Q: What does harmonic transition-state theory on r²SCAN+rVV10//rev-vdW-DF2 give for the reaction Ru(EtCp)2* → Ru(EtCp)* + (EtCp)* on Ru(10-15) precovered with 11.8 H per nm² (1.69 nm² cell) (remark: the same calculation in rev-vdW-DF2 missed its lab check on clean surfaces' barriers; may be too fast, as any rise to the separated fragments isn't counted)?
A: The log10(s_r) at 300 °C, with s_r the reactive sticking coefficient without blocking by the layer is 0.0.

Task: estimate the harmonic transition-state theory on r²SCAN+rVV10//rev-vdW-DF2 result for the reaction CH3OH* → CH3O* + H* on Ir(211) precovered with 1.6 (EtCp) per nm² (1.82 nm² cell) (remark: the same calculation in rev-vdW-DF2 missed its lab check on clean surfaces' barriers; any barrier to entering the layer is left out).
Answer: log10(s_r) at 300 °C, with s_r the reactive sticking coefficient without blocking by the layer 0.0

Task: estimate the harmonic transition-state theory on rev-vdW-DF2 result for the reaction CH3CH2I* → CH2CH2I* + H* on Mo(110) precovered with 2.3 (EtCp) per nm² (1.75 nm² cell) (remark: this method missed its lab check on clean surfaces' barriers; the path may rise further; any barrier to entering the layer is left out; only an estimate, as no saddle converged; may be too fast, as any rise to the separated fragments isn't counted; a reactant or product has no intact minimum; further bonds break past the saddle).
Answer: log10(s_r) at 300 °C, with s_r the reactive sticking coefficient without blocking by the layer -0.3

Task: estimate the harmonic transition-state theory on rev-vdW-DF2 result for the reaction Rh(acac)(cod)* → Rh(cyclo[CCH2CH2CHCHCH2CH2CH])(acac)* + H* on Rh(211) precovered with 7.9 O per nm² (1.78 nm² cell, acac: acetylacetonate, cod: 1,5-cyclooctadiene) (remark: this method missed its lab check on clean surfaces' barriers; the surface itself rearranges; any barrier to entering the layer is left out; may be too fast, as any rise to the separated fragments isn't counted).
Answer: log10(s_r) at 300 °C, with s_r the reactive sticking coefficient without blocking by the layer -0.7